With r2SCAN + SOC, we obtain for electrons in Ag2CdSiSe2S2 (Fmm2) a Seebeck coefficient at 900 K (doping 1e+18 per cm³) of -412 μV/K, a Seebeck coefficient at 900 K (doping 1e+19 per cm³) of -228 μV/K and a Seebeck coefficient at 900 K (doping 1e+20 per cm³) of -85 μV/K.

With HSE06 + SOC, we obtain for electron transport in Li6Nb2O7 (No. 2) a Seebeck coefficient at 300 K (doping 1e+18 per cm³) of -494 μV/K, a Seebeck coefficient at 300 K (doping 1e+19 per cm³) of -299 μV/K, a Seebeck coefficient at 300 K (doping 1e+20 per cm³) of -126 μV/K and a Seebeck coefficient at 300 K (doping 1e+21 per cm³) of -43 μV/K.